First-principles data

the gas-phase ion-pair formation e⁻ + i-C3F7OCH3 → (CF3)2CFOCH2⁺ + H⁻ + e⁻, parent molecule: heptafluoroisopropyl methyl ether
functional: ωB97M-V//ωB97X-D3(BJ)
remark: not checked against measurements
thermodynamic threshold energy at 0 K: 11.37 eV

gas-phase dissociative ionization e⁻ + SiHEt2 → SiHEt⁺ + C2H5 + 2 e⁻
functional: r2SCAN-D4//ωB97X-D3(BJ)
remark: not checked against measurements
thermodynamic threshold energy at 0 K: 10.40 eV

gas-phase dissociative ionization e⁻ + ZrF4(NCMe) → ZrF4 + MeCN⁺ + 2 e⁻, NCMe: acetonitrile
functional: B2GP-PLYP-D3(BJ)//ωB97X-D3(BJ)
remark: not checked against measurements
thermodynamic threshold energy at 0 K: 12.87 eV

formation of the InFCl⁺/H⁻ ion pair in electron collisions with free InHFCl molecules
functional: B2GP-PLYP-D3(BJ)//ωB97X-D3(BJ)
remark: not checked against measurements
thermodynamic threshold energy at 0 K: 10.81 eV

gas-phase dissociative ionization e⁻ + Mo(NtBu)(OH) → Mo(NtBu)⁺ + OH + 2 e⁻
functional: r2SCAN-D4//ωB97X-D3(BJ)
remark: not checked against measurements
thermodynamic threshold energy at 0 K: 10.92 eV

the gas-phase dissociative electron attachment e⁻ + Ni(CO)(N2) → Ni(CO)⁻ + N2
functional: PBE0-D3(BJ)//ωB97X-D3(BJ)
remark: not checked against measurements
thermodynamic threshold energy at 0 K: 0.60 eV

the gas-phase dissociative ionization e⁻ + SiCl3(OSiH3) → SiCl3⁺ + SiH3O + 2 e⁻
functional: CCSD(T)//ωB97X-D3(BJ)
remark: not checked against measurements
thermodynamic threshold energy at 0 K: 13.73 eV

the gas-phase dissociative ionization e⁻ + Ga(iPr) → Ga + iPr⁺ + 2 e⁻
functional: ωB97M-V//ωB97X-D3(BJ)
remark: not checked against measurements
thermodynamic threshold energy at 0 K: 9.45 eV

appearance of O⁺ from gaseous FNO$_{2}$ under electron impact (co-products: FNO + 2 e⁻)
functional: ωB97M-V//ωB97X-D3(BJ)
remark: not checked against measurements; unsure, as CCSD(T) disagrees
thermodynamic threshold energy at 0 K: 16.65 eV

formation of the GaHCl⁺/Cl⁻ ion pair in electron collisions with free GaHCl$_{2}$ molecules
functional: CCSD(T)//ωB97X-D3(BJ)
remark: not checked against measurements
thermodynamic threshold energy at 0 K: 8.36 eV

gas-phase dissociative ionization e⁻ + LaCl2(SMe) → LaCl(SMe)⁺ + Cl + 2 e⁻
functional: B2GP-PLYP-D3(BJ)//ωB97X-D3(BJ)
remark: not checked against measurements
thermodynamic threshold energy at 0 K: 10.81 eV

process e⁻ + Nb(SH)$_{5}$ → Nb(SH)$_{4}$⁻ + SH (DEA, gas phase)
functional: r2SCAN-D4//ωB97X-D3(BJ)
remark: not checked against measurements; a ground state's spin is unsure
thermodynamic threshold energy at 0 K: 0.33 eV

the gas-phase dissociative electron attachment e⁻ + ZnMe(NCO) → ZnMe⁻ + NCO
functional: r2SCAN-D4//ωB97X-D3(BJ)
remark: not checked against measurements
thermodynamic threshold energy at 0 K: 3.74 eV

gas-phase dissociative ionization e⁻ + GeMe3(NSi2H6) → GeMe3 + NSi2H6⁺ (rearranged) + 2 e⁻
functional: ωB97M-V//ωB97X-D3(BJ)
remark: not checked against measurements
thermodynamic threshold energy at 0 K: 9.91 eV

the gas-phase ion-pair formation e⁻ + Ni(PH3) → Ni⁻ + PH3⁺ + e⁻
functional: r2SCAN-D4//ωB97X-D3(BJ)
remark: not checked against measurements; the double hybrid and the other functionals disagree
thermodynamic threshold energy at 0 K: 9.89 eV

dissociative electron capture by gaseous OsO$_{2}$Cl to give OsOCl⁻ and atomic oxygen
functional: CCSD(T)//ωB97X-D3(BJ)
remark: not checked against measurements; some of this molecule's thresholds have a large triples correction
thermodynamic threshold energy at 0 K: 3.53 eV